Simulation summary

crystal & space group & system & theory & remark & result \\
\hline
reaction of TiF₄ with CH₃SH to form Ti(CH₃S)F₃ and HF in the gas phase & - & - & transition-state theory with Eckart tunneling on ωB97M-V//ωB97X-D3(BJ) & this method missed its lab check on rates & log10 of the high-pressure-limit rate constant (cm³ molecule⁻¹ s⁻¹) at 100 °C -24.8; log10 of the high-pressure-limit rate constant (cm³ molecule⁻¹ s⁻¹) at 200 °C -22.5; log10 of the high-pressure-limit rate constant (cm³ molecule⁻¹ s⁻¹) at 300 °C -20.9; log10 of the high-pressure-limit rate constant (cm³ molecule⁻¹ s⁻¹) at 400 °C -19.8 \\
Si vacancy with 2 N in place of 2 C beside it near the interface of nitrided SiO2 on the polar faces of 4H-SiC & - & 3.2 Å from interface 1 into the 4H-SiC, Si-face (0001) 4H-SiC in contact with nitrided SiO₂ & DFT-r2SCAN & one site in one model; the same calculation in HSE06 missed its lab check & ε(-1/-2) − E_VBM, 4H-SiC 1.83 eV \\
α-germanium & - & V_Ge-C_Ge pair, at the measured lattice, charge -3, spin 1/2, about Cs symmetry, nucleus: Ge with 3 Ge at 2.50 to 2.51 Å, 4.12 Å from the atom with the most spin, mean of 2 alike & DD-PBE0 on HSE06 geometries & the isotropic part lacks core polarization & ⁷³Ge isotropic HF parameter a -11.3 MHz; uniaxial part (A∥ − A_iso)/2 of the Ge-73 hyperfine tensor -0.55 MHz \\
gaseous Hf(MeCp)Me & - & name: methyl(methylcyclopentadienyl)hafnium & G0W0@ωB97X-D3(BJ)//ωB97X-D3(BJ) & not checked against measurements; spin-contaminated & binding energy of occupied level 1 counted down from the HOMO, degenerate levels counted once 6.1 eV; binding energy of occupied level 2 counted down from the HOMO, degenerate levels counted once 9.0 eV; binding energy of occupied level 3 counted down from the HOMO, degenerate levels counted once 9.2 eV; binding energy of occupied level 4 counted down from the HOMO, degenerate levels counted once 12.7 eV; binding energy of occupied level 5 counted down from the HOMO, degenerate levels counted once 13.0 eV; binding energy of occupied level 6 counted down from the HOMO, degenerate levels counted once 13.0 eV \\
ordered In₀.₅Al₀.₅P & P4̄m2 & Wᵢ center, under the most favourable growth conditions for the dopant, Δμ_W = -0.09 eV relative to the elemental phase & r²SCAN with HSE06 band edges & a lower state may be missing; the defect may not keep this charge in a larger cell; an unsure finite-size correction; not checked against measurements & defect formation energy of the +5 charge state for E_F at the valence band edge 3.13 eV \\
an In vacancy near the interface of Al2O3 on In0.5Ga0.5As(110) & - & 2.6 Å into the In0.5Ga0.5As from interface 2, the lower (110) face of In0.5Ga0.5As against Al2O3, at a site bonded to 4 As & DFT-HSE06 & one site in one model; one charge is only metastable; includes a wider rearrangement of the stack; the carrier is trapped on other atoms nearby; the defect moves or rebonds away from this site; not converged with the cell's size; an unsure charge correction; this method missed its lab check; includes rebonding & vertical transition level relative to the valence band maximum of In₀.₅Ga₀.₅As, q = -2 → -1 0.21 eV; structural relaxation energy after vertical charging, q = -2 to q = -1 0.87 eV; ΔQ between the relaxed geometries of charge states -1 and -2 5.7 amu^½ Å \\
pristine β-Si₃N₄(0001) & - & band of the antisymmetric C-H stretch of CH3 bonded to Si (the lower in wavenumber of 2 such; one mode per cell) at the reacting site after the step SiMe3(NMe2) → SiMe3* + NMe2*, 1.5 nm² per periodic cell & r²SCAN+rVV10 & such values missed their lab check in r2SCAN+rVV10; the product may have lower forms & harmonic wavenumber 3083 cm^-1; ν_anh (Morse estimate) 2958 cm^-1; harmonic band position after H → D exchange 2278 cm^-1 \\
hydroxylated (110) face of rutile SnO₂ with 4.7 terminal OH and 4.7 bridging OH per nm² & - & reaction O-H* + GaCl3 → O-GaCl2* + HCl (first ligand exchange), in-plane supercell area 1.29 nm² & transition-state theory on rev-vdW-DF2//r²SCAN+rVV10 & r2SCAN+rVV10 missed its lab check on barriers; a lower path may exist; other bonds change too; sensitive to the slab's thickness; the products lie above the transition state & log10 of the rate constant in s⁻¹ from the adsorbed state at 100 °C -1.1; log10 of the rate constant in s⁻¹ from the adsorbed state at 200 °C 1.9; log10 of the rate constant in s⁻¹ from the adsorbed state at 300 °C 3.9; log10 of the rate constant in s⁻¹ from the adsorbed state at 400 °C 5.2 \\
3-layer stack of WSi2N4 in AbBcBbA BcCaCcB CaAbAaC stacking & - & sites labeled bottom to top, uppercase for anions and lowercase for cations & optB86b-vdW & not checked against measurements; this method probably binds layers somewhat too strongly & interlayer binding energy E_b per interface 27.48 meV Å⁻² \\
hydroxylated (111) facet of bixbyite-structured In₂O₃ with 3.4 bridged OH groups/nm² & - & band of the bend of OH bonded to Hf and In (mixed with the Hf-O stretch of OH bonded to Hf and In; the lower in wavenumber of 2 such; one mode per cell) at the reacting site after the step O-H* + HfCl4 → O-HfCl3* + HCl, 1.8 nm² per periodic cell & r²SCAN+rVV10 & such values missed their lab check in r2SCAN+rVV10; the product may have lower forms & harmonic wavenumber 517 cm^-1; harmonic band position after H → D exchange 446 cm^-1 \\
the aqueous cleavage of the Si-O bond of Si(OSiH3)2(O⁻)-OSiH3 (a cluster model of SiO2 in an alkali) by acid hydrolysis with H3O⁺ & - & 3 further explicit waters, etchant at 1 mol/L, associative path & PBE0-D3(BJ)/SMD//B3LYP-D4 & this method missed its lab check; the change with temperature is unreliable & log10 of the pseudo-first-order Eyring rate constant per bond in s⁻¹ at 80 °C and 1 mol/L etchant 2.4; log10 of the pseudo-first-order Eyring rate constant per bond in s⁻¹ at 160 °C and 1 mol/L etchant 4.0 \\
Ge (Fd-3m) with Pb on 0.781% of the Ge sites (3.4×10²⁰ cm⁻³) & - & periodic array of neutral dopants, at the undoped r2SCAN lattice, no spin-orbit coupling, conduction band edge taken at L & HSE06 on r²SCAN geometries & not checked against measurements; other states lie between the host-like edges & theoretical E_g between filled and empty bands (doped supercell, sampled k-points) 0.664 eV \\
Mn at a symmetric tilt GB (Σ11, GB plane (332), rotation axis [11̄0]) in Mo (bcc) & - & dopant on Mo site, 4.3 dopant atoms/nm² & DFT-PBEsol & the functionals differ on the solute's moment & magnetic moment at the Mn solute site 0.00 μB \\
a-InGaZnO (In:Ga:Zn = 1:2:1) & - & O atom (neighbours Zn at 1.92 Å (which has 3 O), Ga at 2.00 Å (4 O), Zn at 2.10 Å (5 O), In at 2.11 Å (4 O); 2.46 Å from the defect) at an O vacancy holding one H (charge +1; as H on metal; the missing O was bonded to 1 In, 1 Ga and 1 Zn; nearest metals Ga at 1.8 Å, Zn at 2.3 Å, In at 2.6 Å, Ga at 3.2 Å and Zn at 3.3 Å) & DFT-r2SCAN & not checked against measurements; a learned potential made the glass; without the cell's charged background, about 0.2 eV higher per unit of positive charge; with the core hole its sign may differ & initial-state O 1s binding energy relative to the average for oxygen in the defect-free film 0.91 eV; initial-state O 1s core-level binding energy shift relative to the same atom in the defect-free structure 0.74 eV \\
diffusion of the interstitial N along the (112)[1-10] symmetric tilt grain boundary in C11b MoSi2 & - & - & RPBE & not checked against measurements & segregation energy of the defect from the MoSi₂ lattice interior (negative = trapped at the boundary) -1.20 eV \\
a free-standing (001) film of 10 cation layers cut from rutile (P42/mnm) TiO2 & - & 2×2 cell, with 8 HF taken up on each face per 84 Å² cell & r²SCAN+rVV10 & not checked against measurements; sensitive to the arrangement of H & cation layer 1 effective coordination number (layers numbered from the higher-vacuum-level side) 5.3; cation layer 2 effective coordination number (layers numbered from the higher-vacuum-level side) 5.8; cation layer 3 effective coordination number (layers numbered from the higher-vacuum-level side) 5.8; cation layer 4 effective coordination number (layers numbered from the higher-vacuum-level side) 5.9; cation layer 5 effective coordination number (layers numbered from the higher-vacuum-level side) 6.0; cation layer 6 effective coordination number (layers numbered from the higher-vacuum-level side) 6.0 \\
a free-standing (111) film of 6 cation layers cut from polar orthorhombic (Pca21) HfO2 & - & polar axis c, with 1 × (OH⁻ added on the positive face and H⁺ added on the negative face), doped with 1 La for Hf and 1 interstitial H per 45 Å² cell, dopants in the outermost cation layer at the polarization's negative face & r²SCAN+rVV10 & not checked against measurements & mean change on doping in the bond vectors of cation layer 1, counted from the polarization's positive face 0.00 Å; mean change on doping in the bond vectors of cation layer 2, counted from the polarization's positive face 0.00 Å; mean change on doping in the bond vectors of cation layer 3, counted from the polarization's positive face 0.01 Å; mean change on doping in the bond vectors of cation layer 4, counted from the polarization's positive face 0.02 Å; mean change on doping in the bond vectors of cation layer 5, counted from the polarization's positive face 0.06 Å; mean change on doping in the bond vectors of cation layer 6, counted from the polarization's positive face 0.27 Å \\
the reaction H2O* → OH* + H* on Rh(211) precovered with 1.7 acac per nm² & - & 1.78 nm² cell, acac: acetylacetonate & rev-vdW-DF2 & - & transition-state O–H bond length for the bond being broken 1.55 Å; imaginary frequency of the transition state (magnitude, rigid slab) 704 cm^-1; q_Bader(ads) at the TS -0.24 e; zero-point vibrational energy correction to the forward reaction barrier -0.20 eV \\
an O vacancy near the interface of Si2N2O on Si(001) & - & 1.8 Å into the amorphous Si2N2O from interface 2, at a site bonded to 2 Si & DFT-r2SCAN & one site in one model; the defect moves or rebonds away from this site; its rebonding leaves an atom further out short of a bond; the same calculation in HSE06 missed its lab check & effective electron correlation energy, U_eff, of the defect in charge state +1 1.57 eV \\
a-GaZnO (Ga:Zn = 1:5) & - & O atom (bonded to 1 Ga and 2 Zn; 3.18 Å from the defect) at an O vacancy holding two H (charge +2; as one H on metal and a hydroxyl; the missing O was bonded to 4 Zn; nearest metals Zn at 1.9 Å, Zn at 1.9 Å, Zn at 2.3 Å, Zn at 2.9 Å and Zn at 3.1 Å) & DFT-r2SCAN & such values missed their lab check; a learned potential made the glass & ¹⁷O quadrupole coupling C_Q (eQV_zz/h) 4.49 MHz; quadrupolar asymmetry 0.28 \\
aqueous reaction of water with the HfO₂ model cluster Hf(OH)₃-OHf(OH)₃ that breaks the Hf–O bond & - & 2 extra explicit H2O, pure water, hydrolysis reaction & ωB97M-V/C-PCM//B3LYP-D4 & this method missed its lab check; includes the metal's uptake of water; the metal may hold too few waters; forms with a further bridge, which can be much lower, were left out & Gibbs free energy of the reactant complex relative to the separated reactants at 25 °C -123.6 kJ/mol; activation free energy ΔG‡ for breaking the Hf-O bond at 25 °C (referenced to infinitely separated reactants) -50.4 kJ/mol; Gibbs energy ΔG of the post-reactive complex relative to the reactants at infinite separation (25 °C) -54.2 kJ/mol \\
zinc-blende InP & F-43m & interstitial As, neutral, 1 unpaired electron, 1e20 defects/cm³ & r²SCAN + T-matrix and Boltzmann transport & this method missed its lab check; leaves out scattering by the defect's spin or reorientation; its structure depends on the supercell's size & 200 K lattice thermal conductivity 21.5 W/m·K; 400 K lattice thermal conductivity 13.2 W/m·K; 600 K lattice thermal conductivity 9.65 W/m·K \\
antipolar orthorhombic Pbca Hf₀.₅Zr₀.₅O₂ with a calcium cation fraction of 6.25% and a compensating oxygen-vacancy concentration of 3.12% of O sites & - & epitaxial constraint: polar phase (001), biaxial strain -2%, orientation of lowest energy for this phase, 1 SQS, Hf₁₅Zr₁₅Ca₂O₆₂ & HSE06 on r²SCAN+rVV10 geometries & not checked against measurements & energy of the highest filled state with respect to the polar Pca2_1 film's, with the anions as the alignment reference -0.14 eV; CBM relative to the polar Pca21 film's CBM, anion-aligned 0.03 eV \\
an extra Y atom in porous organosilicate glass (SiCOH) with two methyl groups to three Si & - & Fermi level at mid-gap & DFT-r2SCAN & not checked against measurements; the glass is a bond-switching model; a higher charge may be more stable & equilibrium charge state 1 e \\